Simulation summary

r2SCAN meta-GGA run on V-phase Ni4Si7Ti4, (100)-oriented surface, without spin polarization finished: work function = 4.87 eV